Calculated properties

[r²SCAN] CuAu-type NaBi, (110) facet, 12.0 Å thick layer (remark: doubtful): density of states within about 0.2 eV of the Fermi level = 0.584 states/eV per atom
[GFN1-xTB (tight binding)] TaWTi6C8 (P2/m): volume = 9.5 Å³/atom
[PBEsol] Fe5Co2Ni3 (P2/m), Pt substituting for Fe (site 2 of 3), 20% Pt: lattice constant a = 4.321 Å, lattice constant b = 2.546 Å, lattice constant c = 10.36 Å, mean distance from the doped site to its 12 nearest neighbours = 2.550 Å, change in volume per atom = 5.290 %
[r²SCAN] ordered Ge2.5Si0.5N4 (Pm), In_{Ge} (site 3 of 5), In doping level: 20%: net spin moment of the cell = 1 μB, largest spin moment on one atom = 0.262 μB